First-principles data

wurtzite cadmium(II) selenide (P63mc, hexagonal) was studied in PBE, where its theoretical direct gap Eg,dir equals 0.547 eV. Experiment gives CdSe (P63mc) a band gap of 1.74 eV (300 K).
Al5Sb3As2 (I-4m2, tetragonal) was studied in revPBE, where its hole effective mass mh* harmonically averaged over directions equals 0.184 m0.
Al4NAs3 (Pmm2) was studied in GFN1-xTB (tight binding), where its cell volume per atom equals 18.6 Å3/atom.
Within PBE, NbCrCN (P3m1, trigonal) is found to have a cell volume per atom of 9.9 Å3/atom.
Within r²SCAN, RhCo (R-3m) (remark: doubtful: it includes the strain energy of another functional's geometry) is found to have a formation energy from the elements of 0.03 eV atom⁻¹.
the zirconium ruthenium carbide ZrRuC (P-62m, hexagonal) was studied in vdW-DF (remark: doubtful: it includes the strain energy of another functional's geometry), where its formation energy from the elements equals -0.33 eV atom⁻¹.
Within PET-OMat-S (machine-learned potential), MgZnSSe (P3m1, trigonal) (+2% biaxial strain in the (0001) plane) is found to have a cell volume per atom of 24.1 Å3/atom.
Within LDA, L21 LaCu2In (remark: without LO-TO splitting) is found to have a maximum zone-center phonon frequency (no LO-TO splitting) of 158 cm^-1.
Within RPBE, the scandium lanthanum aluminum oxide Sc2LaAlO6 (R3, rhombohedral) is found to have a cell volume per atom of 12.6 Å3/atom.
Within r2SCAN+D3(BJ), Ag2CdHgAs2S6 (P1, triclinic) is found to have an effective mass of electrons of 0.52 m0.
the Pt-Ni-Fe compound PtNi2Fe3 (P3m1, trigonal) was studied in EAM (force field) (remark: without LO-TO splitting), where its maximum zone-center phonon frequency (no LO-TO splitting) equals 299 cm^-1.
Within PBE, a two-dimensional crystal of thallium gallium ditelluride (+1.5% uniaxial strain in its plane, at right angles to a shortest lattice vector) (remark: doubtful) is found to have an ionisation energy of 4.69 eV.